With r²SCAN molecular dynamics, we obtain for the recoil ejection of Cl from the surface of β-Si3N4(0001) with 6.0 NH2 and 6.0 NH per nm², then modified (NH2 replaced by Cl: 0.7 per nm²) (kick along the outward normal to the Cl atom, which has 1 Cl-Si bond to the surface and lies 0.48 Å below the highest atom, 1.50 nm² cell at 0 K) (remark: not checked against measurements) an outward kinetic energy left to the Cl once it has escaped (estimated after a recoil of 7.202 eV) of 1.19 eV. Calculations on the recoil ejection of Cl from the surface of (0001) surface of ruthenium, initially bare, with 11.9 chlorine atoms added per square nanometer (momentum imparted along the outward normal to the topmost atom, Cl, held to the surface by 1 Cl-Ru bond, 0.76 nm² surface cell at 0 K) with r²SCAN molecular dynamics (remark: not checked against measurements) yield an outward kinetic energy left to the Cl once it has escaped (estimated after a recoil of 2.976 eV) of 0.12 eV and an outward kinetic energy left to the Cl once it has escaped (estimated after a recoil of 4.286 eV) of 1.41 eV. Calculations on the recoil ejection of Cl from the surface of H-terminated Si(100)-(2×1) (one H per dimer atom) after addition of 1.7 HCl per nm² (momentum imparted along the outward normal to the topmost atom, Cl, held to the surface by 1 Cl-Si bond, 1.18 nm² surface cell at 0 K) with r²SCAN molecular dynamics (remark: not checked against measurements) yield an outward kinetic energy left to the Cl once it has escaped (estimated after a recoil of 4.899 eV) of 0.11 eV and an outward kinetic energy left to the Cl once it has escaped (estimated after a recoil of 6.04 eV) of 1.49 eV. With r²SCAN molecular dynamics, we obtain for the recoil ejection of Cl from the surface of amorphous HfO2 with 6.7 OH per nm², then modified (OH replaced by Cl: 0.8 per nm²) (momentum imparted along the outward normal to the topmost atom, Cl, held to the surface by 1 Cl-Hf bond, 1.19 nm² surface cell at 0 K) (remark: not checked against measurements; the fragment may still share charge with the slab where its flight was stopped; a learned potential made the glass) an outward kinetic energy left to the Cl once it has escaped (estimated after a recoil of 6.414 eV) of 0.14 eV. With r²SCAN molecular dynamics, we obtain for the recoil ejection of Cl from the surface of (110) surface of tungsten, initially bare, with 7.1 chlorine atoms added per square nanometer (topmost Cl, bonded to 3 W atoms of the slab, initial velocity along the outward normal, 0.85 nm² supercell, T = 0 K) (remark: not checked against measurements; the fragment may still share charge with the slab where its flight was stopped) an outward kinetic energy left to the Cl once it has escaped (estimated after a recoil of 4.3 eV) of 0.15 eV.